DFT results

LaCoGe3 (I4mm), Co–Ge exchange defect, charge: 0
functional: r2SCAN
site-exchange energy for two neighboring atoms: 1.47 eV